DFT results

- CuAu (#221), (001) in-plane biaxial strain of +2.4%, no out-of-plane cell relaxation: r2SCAN+D3(BJ) density of states within about 0.2 eV of the Fermi energy 0.302 states/eV per atom, mean magnitude of the group velocity on the Fermi surface 10.86 10⁵ m/s
- In3Sc4Te (#65): TM density of states within about 0.2 eV of the Fermi energy 0.676 states/eV per atom
- MnP-type NiSi, +3.6% [001]/[100] shear strain: DFT (PBEsol) density of states within about 0.2 eV of the Fermi energy 0.263 states/eV per atom, energy relative to the unstrained structure 6.907 meV per atom, shear stress 5.168 GPa
- Nb5CN4 (#166), pressure: 15 GPa: DFT (PBEsol) density of states within about 0.2 eV of the Fermi energy 0.414 states/eV per atom
- La2Y2In2O (I4/mmm): hybrid DFT (HSE06) (remark: doubtful: the average over energy may be far from the value at the Fermi level itself, and can even change the other way) density of states within about 0.2 eV of the Fermi energy 0.310 states/eV per atom
- Na2MoF6 (P-31m), +1.5% biaxial strain in the (10-10) plane: DFT (PBEsol) density of states within about 0.2 eV of the Fermi energy 0.875 states/eV per atom, degree of spin polarisation around EF 100 %, maximum spin magnetic moment on a single atom 1.689 μ_B
- TaZrSc2N4 (#10), under uniaxial strain of +1.5% in the [001] direction: DFT (PBEsol) density of states within about 0.2 eV of the Fermi energy 0.271 states/eV per atom, energy relative to the unstrained structure 2.933 meV per atom, applied uniaxial stress (σ > 0 for tension) 5.776 GPa
- Pd6CoCr (#123): DFT (PBEsol) (remark: not the ground state) density of states within about 0.2 eV of the Fermi energy 1.791 states/eV per atom, degree of spin polarisation around EF -8.79 %, GH 75.13 GPa, E_VRH 199.6 GPa, elastic constant C11 322.9 GPa, elastic constant C12 101.6 GPa
- Sn4CuPd (#123), fixed PdAgSn4 cell: r2SCAN+SOC density of states within about 0.2 eV of the Fermi energy 0.357 states/eV per atom
- Pt7Si (Fm-3m): SCAN density of states within about 0.2 eV of the Fermi energy 0.954 states/eV per atom
- Al2PdCaGe (#107): optB86b-vdW density of states within about 0.2 eV of the Fermi energy 0.257 states/eV per atom
- Rh6CrY (#123), fixed YCrPt6 cell: DFT (r2SCAN) density of states within about 0.2 eV of the Fermi energy 1.057 states/eV per atom, degree of spin polarisation around EF 22.47 %, maximum spin magnetic moment on a single atom 2.911 μ_B